DFT results

Formula, Symmetry, Method, Result
Cu₂GaS₃, Imm2, DFT-r2SCAN, ρλ along the worst axis 30.4 ×10⁻¹⁶ Ω m²
C₁₉H₁₄N₄OS, P1̄, r²SCAN + SOC, r2SCAN-calculated gap including spin-orbit effects 2.16 eV
In₃Ti₅, Fmmm, DFT-r2SCAN, nearest-neighbour spacing d(Ti–Ti) 2.86 angstrom; dNN(Ti–In) 2.89 angstrom
Pd₅Si₃, C2/c, DFT-r2SCAN, elastic constant C44 38.3 GPa; elastic constant C55 57.5 GPa; elastic constant C66 49.7 GPa; elastic constant C15 11.6 GPa; elastic constant C25 -1.5 GPa; elastic constant C35 10.7 GPa
As₂LaRh, Cmcm, DFT-r2SCAN, reflectance at 450 nm 45 %; reflectance at 550 nm 47 %; reflectance at 633 nm 47 %; reflectance at 650 nm 47 %
FIrLaP, P4/nmm, DFT-r2SCAN, La 5d projected DOS at the Fermi level (states/eV per La atom) 0.13; La 4f projected DOS at the Fermi level (states/eV per La atom) 0.027; Ir 5d projected DOS at the Fermi level (states/eV per Ir atom) 0.088; P 3p projected DOS at the Fermi level (states/eV per P atom) 0.066; F 2p projected DOS at the Fermi level (states/eV per F atom) 0.005
AlLaZn₁₁, C2/m, DFT-r2SCAN, ε2 at 0.5 eV excluding the intraband (Drude) term 44; ε2 at 0.75 eV excluding the intraband (Drude) term 38; ε2 at 1 eV excluding the intraband (Drude) term 40; ε2 at 1.25 eV excluding the intraband (Drude) term 45; ε2 at 1.5 eV excluding the intraband (Drude) term 55; ε2 at 2 eV excluding the intraband (Drude) term 45
Au₈Rh, I4/mmm, DFT-r2SCAN, 4d-projected electron count per Rh site in the occupied bands 8.6; band center ε_4d − EF of occupied Rh states -1.31 eV; 5d-projected electron count per Au site in the occupied bands 9.7; band center ε_5d − EF of occupied Au states -4.16 eV
RaAt2, Fm-3m, r²SCAN+rVV10 shifted to the HSE06 gap, "direct absorption onset at α = 10 μm⁻¹ 4.42 eV; linear absorption coefficient (direct transitions, 589 nm) 0.00 per μm; theoretical maximum power conversion efficiency of a 0.5 μm thick solar cell from direct absorption 0.3 %"
AlBaCuGe₂, I4̄m2, DFT-r2SCAN, reflectance dip wavelength 570 nm; reflectivity at the bottom of the spectral dip 48 %
Cs2Y2UTe6, C2/m, r²SCAN+rVV10, heat of formation -1.5 eV/atom
IrPd₃Y₄, P4/mmm, DFT-r2SCAN, ε2 at 0.5 eV excluding the intraband (Drude) term 38; ε2 at 0.75 eV excluding the intraband (Drude) term 13; ε2 at 1 eV excluding the intraband (Drude) term 12; ε2 at 1.25 eV excluding the intraband (Drude) term 14; ε2 at 1.5 eV excluding the intraband (Drude) term 13; ε2 at 2 eV excluding the intraband (Drude) term 8.6